Calculated properties

Mn₂P₂As₃Br₂Cl [Cm, monoclinic] was studied in vdW-DF-cx (remark: doubtful: it includes the strain energy of another functional's geometry), where its mixing enthalpy with respect to P31m Mn₂P₂As₃Cl₃ and P31m Mn₂P₂As₃Br₃ equals 0.996 meV per atom.